Computed values

spinel hafnium(IV) nitride
functional: DFT (r2SCAN)
cohesive energy per atom with spin-orbit coupling (SOC): 7.17 eV per atom

K3Ta3O6(BO3)2 (space group P-62m)
functional: DFT (r2SCAN)
cohesive energy per atom with spin-orbit coupling (SOC): 6.44 eV per atom

Ca2LaTaO6 (space group Pc)
functional: DFT (r2SCAN)
cohesive energy per atom with spin-orbit coupling (SOC): 6.70 eV per atom

Ca2PtN2 (space group I4/mmm)
functional: DFT (r2SCAN)
cohesive energy per atom with spin-orbit coupling (SOC): 4.63 eV per atom

CaIr2O6 (space group P-31m)
functional: DFT (r2SCAN)
cohesive energy per atom with spin-orbit coupling (SOC): 4.97 eV per atom

HfNbO4 (space group I41md)
functional: DFT (r2SCAN)
cohesive energy per atom with spin-orbit coupling (SOC): 7.17 eV per atom

delafossite-type copper tantalum nitride
functional: DFT (r2SCAN)
cohesive energy per atom with spin-orbit coupling (SOC): 5.94 eV per atom

ScWN3 (space group R3c)
functional: DFT (r2SCAN)
cohesive energy per atom with spin-orbit coupling (SOC): 6.29 eV per atom